Calculated properties

crystal & symmetry & case & functional & remark & result & lab value \\
\hline
LuRh$_{3}$C(110) surface & Pm$\bar{3}$m, cubic & - & r2SCAN+rVV10 & - & work function 3.96 eV & - \\
rock-salt ScSb & Fm-3m & - & PBEsol & - & shear modulus 38 GPa; Young's modulus 96 GPa & - \\
PbLa$_{2}$Te$_{4}$ & I$\bar{4}$2d, tetragonal & - & DD-RSH-CAM with spin-orbit coupling & - & computed excess of the least direct gap over the band gap by DD-RSH-CAM 0.00 eV & - \\
Zr$_{3}$Te(110) surface & I$\bar{4}$, tetragonal & - & the study of adsorption in BEEF-vdW (on RPBE's structures) & - & spread of the adsorption energy of H over BEEF-vdW's ensemble 0.06 eV & - \\
BaSrTi$_{2}$O$_{6}$ & I4mm, tetragonal & strontium vacancy defect (VSr) & the study of a defect in HSE06 (with r2SCAN's lattice and size correction) & - & defect's donor level by HSE06, below the conduction-band bottom 2.80 eV; defect's acceptor level by HSE06, above the valence-band top 0.59 eV; defect's deepest level by HSE06, from the nearer band edge 0.59 eV & - \\
La$_{2}$Ni$_{2}$Zn & Immm, orthorhombic & - & r2SCAN+rVV10 & - & computed band gap 0.00 eV & - \\
MgNb$_{2}$O$_{6}$ & P$\bar{4}$2$_{1}$m, tetragonal & - & HSE06 (on a learned potential's structures, which DFT didn't relax again where its forces were small, with any size correction from that potential's own relaxations, and in HSE06's lattice) & here with no correction for the supercell's size & migration barrier for O by vacancies in all three directions, by HSE06 2.84 eV & - \\
FeTaTe$_{3}$(100) surface & P2$_{1}$/m, monoclinic & - & r2SCAN+rVV10 & - & surface energy 0.18 J/m2 & - \\
scheelite-type NaReO$_{4}$ & - & - & HSE06 & - & computed least direct gap 5.14 eV & - \\
half-Heusler LiMgSb(331) surface & - & - & r2SCAN+rVV10 & - & surface energy 0.65 J/m2 & - \\
TiBe4 & I4/mmm & (105) surface & r2SCAN & - & work function 4.06 eV & - \\
Mn$_{5}$Ge$_{3}$ & P6$_{3}$/mcm, hexagonal & - & r2SCAN+rVV10 & - & elongation of the equilibrium shape 1; flatness of the equilibrium shape 1.19; share of the equilibrium shape on its main form of face 31 %; mean surface energy of the equilibrium shape 1.564 J/m²; formation energy of a 5 nm particle -0.056 eV per atom; sphericity of the equilibrium shape 0.97 & - \\
zinc-blende InAs & F-43m & - & HSE06 & - & computed band gap 0.35 eV & band gap = 0.35 eV (298 K) \\
Zr$_{3}$Zn$_{3}$C(111) surface & Fd$\bar{3}$m, cubic & - & r2SCAN & - & surface energy 1.84 J/m2 & - \\
Li$_{2}$BaSe$_{2}$ & I4/mmm, tetragonal & hydrogen at an interstitial site (H$_\text{i}$) & the study of a defect (r2SCAN, against HSE06's band edges) & - & defect's formation energy in mid-gap, under the growth that favours it 1.74 eV & - \\
KCuPdSe$_{5}$ & P2$_{1}$/m, monoclinic & - & r2SCAN & - & density 5.03 g/cm³; energy above competing phases -18 meV/atom; cohesive energy 3.18 eV/atom & - \\